Calculated properties

Task: estimate the r²SCAN+D3(BJ)-ATM result for a neutral vacancy on the Ti sublattice (VTi) in K$_{2}$TiWN$_{4}$ in I$\bar{4}$ (40-atom simulation cell, with respect to the elemental phases) (remark: doubtful: it includes the strain energy of another functional's geometry).
Answer: defect formation energy 12.26 eV

Q: What does DFT-LDA give for a neutral vacancy on the Te sublattice (VTe) (next to 2 Hg and 2 Zn) in Mg$_{2}$HgZn$_{2}$Te$_{5}$ in Imm2 (30-atom simulation cell, with respect to the elemental phases) (remark: doubtful: it includes the strain energy of another functional's geometry)?
A: The defect formation energy is 2.21 eV.

Q: What does r2SCAN meta-GGA give for neutral interstitial Li (Li$_\text{i}$) in HgGa$_{2}$S$_{2}$Se$_{2}$ in C2 (35-atom simulation cell, with respect to the elemental phases)?
A: The defect formation energy is -0.96 eV.

Task: estimate the optB88-vdW result for a neutral vacancy on the Ba sublattice (VBa) (site 1 of 2) in Ba$_{3}$YNb$_{2}$O$_{9}$ in P$\bar{3}$m1 (30-atom simulation cell, with respect to the elemental phases) (remark: doubtful: it includes the strain energy of another functional's geometry).
Answer: defect formation energy 3.78 eV

Task: estimate the DFT-LDA result for neutral interstitial O (O$_\text{i}$) in Ca$_{2}$Au$_{4}$AgAl$_{3}$ in P$\bar{4}$m2 (30-atom simulation cell, with respect to the elemental phases) (remark: doubtful: it includes the strain energy of another functional's geometry).
Answer: defect formation energy -4.02 eV

Q: What does HSE06 hybrid DFT give for a neutral Ta-on-Ti antisite (site 3 of 3) in Ti3Ta4SiC4 in P3m1 (48-atom cell, from the pure elements) (remark: doubtful: it includes the strain energy of another functional's geometry)?
A: The defect formation energy is 0.62 eV.

Q: What does DFT (PBEsol) give for neutral interstitial B (B$_\text{i}$) in In$_{3}$Sn in P4/mmm (32-atom cell, In-rich growth conditions) (remark: doubtful)?
A: The defect formation energy is 2.08 eV.

Task: estimate the SOGGA result for a neutral vacancy on the Tl sublattice (VTl) in TlGaO$_{2}$ in Ima2 (32-atom simulation cell, with respect to the elemental phases) (remark: doubtful: it includes the strain energy of another functional's geometry).
Answer: defect formation energy 1.63 eV

Q: What does r²SCAN+rVV10 give for a neutral N vacancy (next to 2 Al and 2 Ga) in Ga4Al2N3P3 in P2 (24-atom cell, from the pure elements)?
A: The defect formation energy is 2.91 eV.

Task: estimate the DFT-LDA result for a neutral vacancy on the Zn sublattice (VZn) (site 4 of 7) in MgZn$_{7}$S$_{4}$Se$_{4}$ in P1 (32-atom simulation cell, with respect to the elemental phases) (remark: doubtful: it includes the strain energy of another functional's geometry).
Answer: defect formation energy 3.59 eV

Task: estimate the DFT (PBEsol) result for a neutral vacancy on the In sublattice (VIn) (site 7 of 7) in In$_{7}$P$_{2}$Sb$_{5}$ in Cm (42-atom simulation cell, with respect to the elemental phases).
Answer: defect formation energy 2.30 eV

Q: What does DFT (PBEsol) give for a neutral vacancy on the Sb sublattice (VSb) (site 2 of 4) in In$_{6}$AlSb$_{7}$ in I$\bar{4}$m2 (28-atom simulation cell, with respect to the elemental phases)?
A: The defect formation energy is 1.93 eV.